{"formula": "non-crystalline In–Ga–Zn oxide with [In]:[Ga]:[Zn] = 2:1:1", "case": "In atom (with a share of the trapped electrons; neighbours O at 2.17, 2.18 and 2.44 Å; H at 2.10 Å; nearest metal In at 3.03 Å; 1.89 Å from the defect) at an O vacancy holding one H (charge -1; as H on metal; the missing O was bonded to 2 In and 1 Ga; nearest metals In at 1.9 Å, Ga at 2.1 Å, In at 2.3 Å, Zn at 2.7 Å and Zn at 3.2 Å)", "xc": "LAK ΔSCF on r²SCAN geometries", "remark": "not checked against measurements; a learned potential made the glass; it may ionize in a larger cell; metals trap two of the electrons, and in HSE06 such forms are almost never as stable as charge +1; without the cell's charged background, about 0.2 eV higher per unit of positive charge", "In 3d XPS binding energy shift vs. the mean over In atoms in the defect-free film [eV]": -0.42}
{"formula": "He–Ga pair (neutral atoms, isolated)", "case": "spin-polarized (unrestricted), lowest state found", "xc": "scalar-relativistic LDA", "remark": "unlike r2SCAN's", "net unpaired electron count at an internuclear distance of 0.5 Å": 1}
{"formula": "Co (0001), bare", "case": "reaction Ru(tmm)(CO)3 → Ru(tmm)(CO)2* + CO* (Ru(tmm)(CO)3 = tricarbonyl(trimethylenemethane)ruthenium) at a full inhibitor layer of aniline (bound by aniline → C6H6N* + ½ H2; 2.0 per nm²), 1.47 nm² supercell, gas pressure 10 Pa", "xc": "transition-state theory on r²SCAN+rVV10", "remark": "not checked against measurements; from a constrained structure, not a true saddle; the inhibitors move aside, over an unknown barrier; the top may be a constrained point on the way into the layer; with estimated vibrations", "log10 of the net rate per site in s⁻¹ at 150 °C, for this reaction in the absence of competing ones": -3.3, "log10 of the net rate per site in s⁻¹ at 250 °C, for this reaction in the absence of competing ones": -3.0, "log10 of the net rate per site in s⁻¹ at 350 °C, for this reaction in the absence of competing ones": -2.7}
{"formula": "SrZrO3 with the perovskite structure", "case": "biaxially strained (001) film, ε = -1%, space group P21/m", "xc": "r²SCAN+rVV10", "remark": "not checked against measurements", "O character of the VBM": 0.95, "Zr-projected weight of the conduction band edge": 0.84, "Sr-projected weight of the conduction band edge": 0.09, "O-projected weight of the conduction band edge": 0.07}
{"formula": "bare (110)-oriented molybdenum surface", "case": "surface Mo atom (bonded to H and 10 Mo; level with the adsorbate-free surface's top heavy atom; one of 3 alike) beside reacted HI (split into I (on Mo) and H (on Mo)), adsorbed at an areal density of 0.89/nm²", "xc": "RPBE ΔSCF on r²SCAN+rVV10 geometries", "remark": "its lab check passed, but had no case like this; other products may be lower", "Mo 3d5/2 XPS peak position on a Fermi-referenced binding-energy scale calibrated with one measured line [eV]": 227.73, "ΔBE(Mo 3d5/2) vs. the substrate peak [eV]": -0.17}
{"formula": "orthorhombic OsB2", "sg": "Pmmn", "case": "r2SCAN structure, axes a < c < b", "xc": "PBEsol + Boltzmann transport with a constant relaxation time", "remark": "the same calculation in r2SCAN missed its lab check on Hall coefficients for a constant mean free path; the mean Hall coefficient's sign depends on the scattering that is assumed", "ordinary RH (B ∥ a, B → 0, 295 K) [×10⁻¹⁰ m³/C]": 0.680, "low-field ordinary Hall constant at 295 K for a field applied along the b direction (positive if hole-like) [×10⁻¹⁰ m³/C]": 0.154, "low-field ordinary RH (295 K, H ∥ c) [×10⁻¹⁰ m³/C]": 3.59, "direction-averaged initial slope dρ_H/dB of the ordinary Hall resistivity at 295 K (negative if electron-like) [×10⁻¹⁰ m³/C]": 1.47}
{"formula": "gas-phase dissociation WCl5(NHMe) → WCl4(NHMe) + Cl", "xc": "PBE0-D3(BJ)//ωB97X-D3(BJ)", "remark": "not checked against measurements", "bond dissociation energy at 0 K [eV]": 2.06}
{"formula": "gas-phase EI fragmentation pathway CuCl(NH3) + e⁻ → [CuCl]⁺ + NH3 + 2e⁻", "xc": "B2GP-PLYP-D3(BJ)//ωB97X-D3(BJ)", "remark": "not checked against measurements", "0 K thermochemical threshold energy [eV]": 11.98}
{"formula": "Ni2Si", "sg": "Pnma", "case": "(001) surface, outer planes as cut: Ni/Si/Ni/Ni at depths of 0.0/0.6/1.0/1.9 Å, axes: 5.0 × 3.7 × 7.0 Å", "xc": "optB88-vdW//rev-vdW-DF2", "remark": "not checked against measurements", "workfunction [eV]": 4.9, "lab value": "Ni2Si (Pnma): work function = 4.9 eV"}
{"formula": "one Rh atom on a perfect GaS monolayer without a substrate", "case": "at the saddle point for penetration through the sheet", "xc": "r²SCAN+rVV10", "perpendicular distance from the mid-plane of the sheet [angstrom]": 1.51, "Rh Bader charge [e]": -0.13, "Hirshfeld spin population of Rh, N↑ − N↓ [Bohr magnetons]": 0.50, "total magnetization [Bohr magnetons]": 1, "shortest rhodium–gallium distance [angstrom]": 2.26, "shortest rhodium–sulfur distance [angstrom]": 2.32}
{"formula": "HI adsorbed on the Ni/Si-terminated NiSi(111) surface", "xc": "rev-vdW-DF2", "remark": "this method missed its lab check on binding energies; some starts fell apart, so it may be short-lived", "harmonic ΔG_ads at 200 °C, 10 Pa [eV]": 0.66, "harmonic ΔG_ads at 300 °C, 10 Pa [eV]": 0.86, "harmonic ΔG_ads at 400 °C, 10 Pa [eV]": 1.07}
{"formula": "Ge", "case": "Mg_i", "xc": "DD-RSH-CAM", "minimum Mg–Ge interatomic distance in charge state +2 [angstrom]": 2.59}